{"formula": "amorphous InGaZnO4 of low density (5.53 g/cm³)", "case": "In atom (neighbours O at 2.08, 2.12, 2.13, 2.15 and 2.25 Å; nearest metal Zn at 2.95 Å; 6.61 Å from the defect) at an O vacancy holding one H (charge 0; as H on metal; the missing O was bonded to 1 In, 1 Ga and 1 Zn; nearest metals Zn at 1.8 Å, In at 2.4 Å, Ga at 2.8 Å, In at 3.2 Å and Zn at 3.4 Å)", "xc": "HSE06 on r²SCAN geometries", "remark": "a learned potential made the glass; it may ionize in a larger cell; this form is never the stable one in HSE06", "atomic s spin population ρ_s in the PAW sphere [electrons]": 0.001, "p-projected spin density integrated over the atomic PAW sphere [electrons]": 0.000, "d-orbital spin population in the atom's PAW sphere [electrons]": 0.000}